1. Nb (columbium) (Im-3m, cubic), substitutional Zr, substitution level 1/32: PET-MAD-S 1.6 (machine-learned potential) substitutional energy 0.19 eV
2. Cs2SiF6 (cesium silicofluoride) (Fm-3m, cubic): DFT-PBEsol calculated widest gap in the density of states around E_F 7.233 eV, calculated E_LUMO − E_HOMO 7.233 eV